Computed values

We ran HSE06-D3//r2SCAN+rVV10 on N2O adsorbed on the α-cristobalite SiO2 (101) surface (4.9 single silanols nm⁻²) (associative (non-dissociative) adsorption at 0.61 nm⁻²) (remark: the same calculation in r2SCAN+rVV10 missed its lab check) and found that its energy of adsorption, negative when adsorption is favorable is -0.27 eV. We ran ωB97M-V//ωB97X-D3(BJ) on the gas-phase oxidative addition RhCp(CO) + CH4 → RhH(CH3)Cp(CO) (remark: this method missed its lab check on transition metals' reaction enthalpies) and found that its reaction enthalpy ΔH_r (298 K) is -67.0 kJ/mol, its Δ_rG(100 °C, 1 bar) is -12.2 kJ/mol, its Δ_rG(200 °C, 1 bar) is 2.5 kJ/mol, its Δ_rG(300 °C, 1 bar) is 17.1 kJ/mol and its Δ_rG(400 °C, 1 bar) is 31.3 kJ/mol. When the electron-induced loss of a singly charged bromine cation from gas-phase ZnBr2 leaving neutral ZnBr and 2 free electrons is calculated with CCSD(T)//ωB97X-D3(BJ) (remark: not checked against measurements), the thermochemical onset at 0 K is 15.58 eV. We ran harmonic transition-state theory on r2SCAN+rVV10//rev-vdW-DF2 on the reaction Ru(CH2CHCHCH2)(PhEt)* → Ru(CH2CHCHCH2)* + PhEt* on Ru(0001) precovered with 7.5 NH per nm² (1.59 nm² cell, PhEt: ethylbenzene) (remark: the same calculation in rev-vdW-DF2 missed its lab check on clean surfaces' barriers; the saddle is mainly another motion than the bond's breaking; may be too fast, as any rise to the separated fragments isn't counted) and found that its decadic logarithm of the forward rate coefficient in s⁻¹ at 200 °C is 9.6, its decadic logarithm of the forward rate coefficient in s⁻¹ at 300 °C is 10.3, its decadic logarithm of the forward rate coefficient in s⁻¹ at 400 °C is 10.8 and its log10(s_r) at 300 °C, with s_r the reactive sticking coefficient without blocking by the layer is 0.0. When the reaction CoCp(CO)2(g) + Si2H6(g) → CoSi2(s) + 5/2 C2H2(g) + 2 CO(g) + 3 H2(g) is calculated with optB88-vdW//rev-vdW-DF2 (remark: this method missed its lab check, putting depositions too far uphill), the reaction energy from total electronic energies is 5.17 eV, the reaction free energy at 200 °C with each gas at 1 bar is 1.23 eV, the reaction free energy at 300 °C with each gas at 1 bar is 0.50 eV and the reaction free energy at 400 °C with each gas at 1 bar is -0.24 eV. When an As atom occupying a Hf lattice site in m-hafnium oxide (net magnetization 1 μB (q = -2), 0 μB (q = -3)) is calculated with HSE06 + one-dimensional multiphonon theory (remark: one charge is never the lowest (negative U); the same atoms are lower as another defect; such values missed their lab check badly, and real capture can be far faster), the direct nonradiative multiphonon electron capture cross section at T = 300 K, initial charge state -2 is 2.7e-19 cm², the direct nonradiative multiphonon electron capture cross section at T = 150 K, initial charge state -2 is 4.8e-21 cm², the direct nonradiative multiphonon electron capture cross section at T = 450 K, initial charge state -2 is 1.8e-18 cm², the direct multiphonon rate coefficient for electron capture at T = 300 K into the defect with initial charge q = -2 is 2.6e-12 cm³/s and the E_a of the electron capture cross section around 300 K, defect initially in charge state -2 is 0.13 eV. When TiI2* dissociation to TiI* + I* over Si-terminated TiSi(210) (lattice constants b < c < a) is calculated with optB88-vdW//rev-vdW-DF2 (remark: the same calculation in rev-vdW-DF2 missed its lab check), the activation energy from the adsorbed reactant is 1.18 eV. We ran LAK on r2SCAN geometries on an O atom (bonded to 2 In and 2 Ga; 3.65 Å from the defect) at interstitial H (charge +1; as a hydroxyl; nearest metals In at 2.7 Å, In at 2.7 Å, In at 2.7 Å, Ga at 3.0 Å and In at 3.3 Å) in amorphous ternary oxide containing indium and gallium in a mole ratio of 1 to 1 (remark: such values missed their lab check; a learned potential made the glass) and found that its ¹⁷O QCC (C_Q) is -2.10 MHz. We ran r2SCAN+rVV10 on rescaled rev-vdW-DF2 geometries on substitutional Br at the Al site 4.2 Å below the Al/Ni-terminated NiAl(110) surface (remark: the same calculation in rev-vdW-DF2 missed its lab check on pure metals) and found that its E_sub (Br from HBr(g) − ½H2(g), Al to Al(s)) is 4.95 eV. When a Si monovacancy in hexagonal niobium disilicide (P6222) is calculated with r2SCAN + dilute-defect thermodynamics (remark: this method missed its lab check on diffusion in compounds), the effective formation energy at 300 °C in the stoichiometric crystal is 2.41 eV, the effective formation energy at 300 °C with 0.2 at.% excess Nb is 1.23 eV and the effective formation energy at 300 °C with 0.2 at.% excess Si is 3.52 eV. We ran DFT (r2SCAN) on a Zn atom (bonded to 3 O; to 4 O without the defect; 2.45 Å from the defect) at an O vacancy (charge 0; the missing O was bonded to 2 Ga and 3 Zn; nearest metals Zn at 1.7 Å, Ga at 1.7 Å, Ga at 2.3 Å, Zn at 2.4 Å and Zn at 2.5 Å) in InGaZnO4 (amorphous, low density, 5.53 g/cm³) (remark: not checked against measurements; a learned potential made the glass; with the core hole its sign may differ) and found that its initial-state chemical shift of the Zn 1s binding energy from its mean in the defect-free film is 1.23 eV and its initial-state Zn 1s core-level binding energy shift relative to the same atom in the defect-free structure is 0.96 eV. When the gas-phase reaction WOF2 → WF2 + O is calculated with optB88-vdW//PBE0-D3(BJ) (remark: not checked against measurements; spin-orbit coupling is treated only roughly; a ground state's spin is unsure), the heat of reaction, ΔH, at 298 K is 783.4 kJ/mol.